DFT results

r²SCAN run on tetragonal GaZrSbO6 in P42nm, tetragonal finished: hole mass (in the ab plane) = 1.7 m_e, hole mass (along c) = 2.0 m_e
r²SCAN run on orthorhombic Ta3WMo8 in Immm, orthorhombic (remark: metallic, and in good metals electrons carry most of the heat) finished: bulk over shear modulus = 2.24, longitudinal sound speed = 5.71 km/s, transverse sound speed = 3.02 km/s, mean sound speed = 3.38 km/s, Debye temperature = 398 K, minimum lattice thermal conductivity = 1.0 W/(m K)
r²SCAN run on cubic Sr2InIrO6 in Fm-3m, cubic finished: mean spins with what they induce (Ir) = 1.98 μB
r²SCAN run on orthorhombic IrPtB in Fdd2, orthorhombic finished: absorption of a small sphere in water (400 to 700 nm) = 16 μm²/μm³, absorption of a small sphere in water (700 to 1350 nm) = 5.0 μm²/μm³
r²SCAN run on hexagonal Ba2Sr3Ge3Si4 in P-62m, hexagonal finished: states at the Fermi level per eV per atom of its element (Ba 5d) = 0.27, states at the Fermi level per eV per atom of its element (Sr 4d) = 0.25, states at the Fermi level per eV per atom of its element (Ge 4s) = 0.008, states at the Fermi level per eV per atom of its element (Ge 4p) = 0.22, states at the Fermi level per eV per atom of its element (Si 3p) = 0.093
r²SCAN shifted to the HSE06 gap run on rhombohedral Ba6Rh5O15 in R32, rhombohedral finished: refractive index at 589 nm (across c) = 2.13, refractive index at 589 nm (along c) = 2.16
r²SCAN run on monoclinic In2Mo2O7(SeO3)2·H2O in C2/c, monoclinic finished: electron density of states mass = 4.9 m_e, effective density of conduction states at 300 K = 2.7e+20 per cm³, distance to the next conduction band = 0.00 eV, hole mass = 8.4 m_e, hole density of states mass = 11 m_e, effective density of valence states at 300 K = 9.1e+20 per cm³
r²SCAN run on triclinic Y13Al2 in P-1, triclinic finished: nearest neighbours (Y–Al) = 3.07 Å, nearest neighbours (Y–Y) = 3.33 Å
r²SCAN+U+rVV10 run on orthorhombic InCrBr4 in Cccm, orthorhombic finished: site moments (Cr) = 3.58 μB
r²SCAN+rVV10 run on YInBr4 in C2/m finished: hole mass (at 2° from c) = 0.42 m_e, hole mass (along b) = 2.3 m_e, hole mass (at 2° from the normal to the bc plane) = 26 m_e
r²SCAN+U shifted to the HSE06 gap run on trigonal NiInPuO6 in P-31c, trigonal finished: refractive index at 589 nm (across c) = 2.77, refractive index at 589 nm (along c) = 2.56
r²SCAN run on cubic TiTaCrRh in F-43m, cubic finished: electrons per atom (filled shells, Rh 4d) = 8.1, band centre from the Fermi level (filled shells, Rh 4d) = -4.10 eV
r²SCAN run on BPSe4 in I-4 finished: nearest neighbours (B–Se) = 2.06 Å, nearest neighbours (P–Se) = 2.24 Å
r²SCAN+rVV10 run on monoclinic AgRuF7 in P21/c, monoclinic finished: electron mass within layers = 1.9 m_e, electron density of states mass = 8.2 m_e, effective density of conduction states at 300 K = 5.9e+20 per cm³, distance to the next conduction band of its spin = 0.00 eV, hole mass = 2.5 m_e, hole mass within layers = 1.7 m_e
r²SCAN run on orthorhombic Tl2PbCu(NO2)6 in Fmmm, orthorhombic finished: nearest neighbours (N–O) = 1.24 Å, nearest neighbours (Cu–N) = 2.03 Å, nearest neighbours (Pb–O) = 2.76 Å, nearest neighbours (Tl–O) = 3.07 Å
r²SCAN run on orthorhombic Y5Sn2Si2 in Cmce, orthorhombic finished: shear modulus = 32.6 GPa, Young's modulus = 83.5 GPa, Poisson ratio = 0.28, density = 5.22 g/cm³, hydrostatic bulk modulus = 63.6 GPa, universal anisotropy index = 1.2